{"formula": "amorphous phase of InGaZnO4 (3 K/ps quench)", "case": "O atom (bonded to 3 Ga; 3.53 Å from the defect) at interstitial H (charge -1; as a hydroxyl; nearest metals Zn at 2.4 Å, Ga at 2.5 Å, In at 2.6 Å, In at 2.7 Å and Zn at 3.0 Å)", "xc": "DFT (r2SCAN)", "remark": "not checked against measurements; a learned potential made the glass; it may ionize in a larger cell; metals trap two of the electrons, and in HSE06 such forms are almost never as stable as charge +1; includes a lasting rearrangement of the glass; without the cell's charged background, about 0.2 eV higher per unit of positive charge; with the core hole its sign may differ", "initial-state O 1s core-level binding energy shift relative to the O average in the defect-free film [eV]": 0.63, "initial-state O 1s core-level binding energy shift relative to the same atom in the defect-free structure [eV]": 0.11}